{"formula": "cubic Co", "sg": "Fm-3m", "case": "adsorbed atomic F on the (111) surface, fcc-hollow adsorption of F midway between close-packed steps (type B, triangular microfacet), 3-fold coordinated by terrace Co, F–F spacing 7.3 Å in the step direction, unreconstructed vicinal (332) with 11.3 Å terraces", "xc": "DFT (PBEsol)", "remark": "not checked against measurements", "relative energy ΔE with respect to the most favorable terrace site [eV]": 0.05}
{"formula": "W", "sg": "Im-3m", "case": "adsorbed atomic Cl on the (110) surface, unreconstructed, with the step along [1-11], on the vicinal (5 4 -1) surface with terraces 11.6 Å wide, one Cl per 8.2 Å of step, with Cl at the step, bonded to 2 W of the step's edge", "xc": "DFT (PBEsol)", "remark": "not checked against measurements", "relative energy ΔE with respect to the most favorable terrace site [eV]": -0.54}
{"formula": "cubic Cu", "sg": "Fm-3m", "case": "adsorbed atomic Si on the (111) surface, surface: vicinal (332) (unreconstructed), step: B (close-packed, triangular microfacet), terrace width: 11.7 Å, coverage: 1 Si/7.6 Å of step, site: mid-terrace hcp hollow, coordination: 3 Cu_terrace", "xc": "r²SCAN+rVV10 on rescaled PBEsol geometries", "remark": "not checked against measurements", "relative energy ΔE with respect to the most favorable terrace site [eV]": 0.03}